triclinic AuZn₄P₇ in P1, triclinic, far pair by N12-SX -> computed widest gap near the Fermi level 0.615 eV, computed gap between filled and empty levels 0.615 eV